Task: estimate the rev-vdW-DF2 result for Rh(111) with an adlayer of Zn atoms (cell cross-section 1.01 nm^2) (remark: at best metastable in rev-vdW-DF2; lies above a mixture of thinner and denser layers in rev-vdW-DF2).
Answer: work function (17.9 per nm²) 4.55 eV and mean Bader charge per adsorbate (17.9 per nm²) 0.12 e

Q: What does rev-vdW-DF2 give for N-adsorbed PtSi(011) (Si termination, axis order b < a < c) (cell cross-section 1.58 nm^2) (remark: the surface itself rearranges; at best metastable in rev-vdW-DF2; lies above a mixture of thinner and denser layers in rev-vdW-DF2; may be far too high, as forms that rebuild the surface were set aside)?
A: The work function (2.5 per nm²) is 5.67 eV, the mean Bader charge per adsorbate (2.5 per nm²) is -1.90 e, the work function (5.1 per nm²) is 6.14 eV, the mean Bader charge per adsorbate (5.1 per nm²) is -1.70 e, the work function (6.3 per nm²) is 5.95 eV and the mean Bader charge per adsorbate (6.3 per nm²) is -1.74 e.